Calculated properties

When As as a dilute alloying solute in orthorhombic V₂TiC₂ [Immm] is calculated with r²SCAN, the enthalpy of solution of As substituting for C is 2.52 eV, the enthalpy of solution of As substituting for C at the solubility limit is 4.05 eV and the misfit volume of substitutional arsenic on the carbon sublattice is 13.8 Å^3. When a dilute As solute in HfNb3C4 [Pm-3m] is calculated with r²SCAN, the enthalpy of solution of As substituting for C is 2.22 eV, the enthalpy of solution of As substituting for C at the solubility limit is 2.66 eV and the misfit volume of substitutional arsenic on the carbon sublattice is 14.3 Å^3. We ran LDA on As as a dilute alloying solute in monoclinic V₃Ti₂C₄ [C2/m] and found that its enthalpy of solution of As substituting for C is 2.18 eV, its enthalpy of solution of As substituting for C at the solubility limit is 3.75 eV and its misfit volume of substitutional arsenic on the carbon sublattice is 12.4 Å^3. When As as a dilute alloying solute in rhombohedral Ta₃C [R3̄m] is calculated with r²SCAN, the enthalpy of solution of As substituting for C is 2.06 eV, the enthalpy of solution of As substituting for C at the solubility limit is 3.66 eV and the misfit volume of substitutional arsenic on the carbon sublattice is 13.3 Å^3. We ran r²SCAN on As as a dilute alloying solute in rhombohedral Al₂Hf₅C₃ [R3̄m] and found that its enthalpy of solution of As substituting for C is 0.15 eV, its enthalpy of solution of As substituting for C at the solubility limit is 2.35 eV and its misfit volume of substitutional arsenic on the carbon sublattice is 13.3 Å^3. We ran r²SCAN on As as a dilute alloying solute in cubic V₈C₇ [P4₃32] and found that its enthalpy of solution of As substituting for C is 3.72 eV, its enthalpy of solution of As substituting for C at the solubility limit is 3.82 eV and its misfit volume of substitutional arsenic on the carbon sublattice is 13.8 Å^3. When As as a dilute alloying solute in hexagonal Al₃V₁₂C₈ [P6₃/mcm] is calculated with r²SCAN, the enthalpy of solution of As substituting for C is 2.91 eV, the enthalpy of solution of As substituting for C at the solubility limit is 4.04 eV and the misfit volume of substitutional arsenic on the carbon sublattice is 12.6 Å^3. When a dilute As solute in TiVC2 [R-3m] is calculated with LDA, the enthalpy of solution of As substituting for C is 2.76 eV, the enthalpy of solution of As substituting for C at the solubility limit is 3.12 eV and the misfit volume of substitutional arsenic on the carbon sublattice is 12.3 Å^3. We ran r²SCAN on As as a dilute alloying solute in monoclinic Nb₅ZrC₅ [C2/m] and found that its enthalpy of solution of As substituting for C is 1.49 eV, its enthalpy of solution of As substituting for C at the solubility limit is 3.26 eV and its misfit volume of substitutional arsenic on the carbon sublattice is 11.6 Å^3. When a dilute As solute in TiNb3C4 [Cmmm] is calculated with r²SCAN, the enthalpy of solution of As substituting for C is 2.58 eV, the enthalpy of solution of As substituting for C at the solubility limit is 3.02 eV and the misfit volume of substitutional arsenic on the carbon sublattice is 12.9 Å^3.